## CuInTiSe2S [Cmcm]
DFT-r2SCAN results
ρλ along the worst axis: 548 ×10⁻¹⁶ Ω m²

## Mn3Ni3As2P [P-62m]
DFT-r2SCAN results
ρλ along the worst axis: 40.0 ×10⁻¹⁶ Ω m²

## La8Co2Ag3 intermetallic [C2/m]
DFT-r2SCAN results
ρλ along the worst axis: 33.5 ×10⁻¹⁶ Ω m²
degree of transport spin polarisation: -5 %

## strontium silicide (Sr3Si4) [Immm]
DFT-r2SCAN results
ρλ along the worst axis: 42.1 ×10⁻¹⁶ Ω m²

## BaAg3In4 intermetallic [P4/mmm]
DFT-r2SCAN results
ρλ along the worst axis: 29.6 ×10⁻¹⁶ Ω m²

## zirconium carbide (Zr8C5) [R-3m]
DFT-r2SCAN results
ρλ along the worst axis: 40.5 ×10⁻¹⁶ Ω m²

## ytterbium cobalt silicide (YbCo2Si2) [I4/mmm]
DFT-r2SCAN results
ρλ along the worst axis: 18.2 ×10⁻¹⁶ Ω m²
degree of transport spin polarisation: 44 %

## Hf2RuAu6 [C2/m]
DFT-r2SCAN results
ρλ along the worst axis: 23.4 ×10⁻¹⁶ Ω m²

## CaMg3Zn8 [P3m1]
DFT-r2SCAN results
ρλ along the worst axis: 18.7 ×10⁻¹⁶ Ω m²

## Ba2Mg3Bi4 intermetallic [Cmce]
r²SCAN+rVV10 results
ρλ along the worst axis: 313 ×10⁻¹⁶ Ω m²

## nickel platinum selenide (Ni2PtSe6) [C2/m]
r²SCAN+rVV10 results
ρλ along the worst axis: 21.6 ×10⁻¹⁶ Ω m²

## Sr2MgIn3 intermetallic [Cm]
DFT-r2SCAN results
ρλ along the worst axis: 49.3 ×10⁻¹⁶ Ω m²